DFT results

| formula | symmetry | method | remark | result |
|---|---|---|---|---|
| AlTi4Mo16Se12S20 | P-43m | r²SCAN | - | volume 19.6 Å³ per atom |
| 2H-TaS2 | - | r2SCAN+rVV10 | the magnetic order is undecided | largest atomic moment 0.30 μB; magnetisation 0.14 T; size of the spin polarisation at Fermi level 52 %; lead of parallel spins over the best other order 2.7 meV per magnetic atom |
| Mg4BeSi5F30 | P1 | G0W0 with the Bethe-Salpeter equation (from r2SCAN) | - | calculated optical gap by G0W0 and the Bethe-Salpeter equation 11.80 eV; energy of the lowest direct exciton by G0W0 and the Bethe-Salpeter equation 11.80 eV; calculated binding energy of the exciton that the optical gap counts 1.53 eV |
| Cr5B2 | P4/mbm | r²SCAN | - | density 6.25 g/cm³; energy above competing phases 298 meV/atom; cohesive energy 4.20 eV/atom; states at Fermi level 0.61 per eV per atom |
| CuNi4Se5 | C2/c | r2SCAN+rVV10 | - | largest atomic moment 1.07 μB; magnetisation 0.00 T; size of the spin polarisation at Fermi level 0.00 % |
| Y11Sb5O28 | Pm | diffusion Monte Carlo on cohesion (with LDA's fixed nodes, against r2SCAN) | - | correction by diffusion Monte Carlo to the cohesive energy 0.09 eV per atom |
| K4LiBi11Fe12O38 | F-43m | r2SCAN+rVV10 | - | largest atomic moment 3.74 μB; magnetisation 0.00 T; lead of parallel spins over the best other order -224 meV per magnetic atom |
| ZrTaN3 | R3c | r²SCAN | - | density 8.61 g/cm³; energy above competing phases 42 meV/atom; cohesive energy 7.08 eV/atom |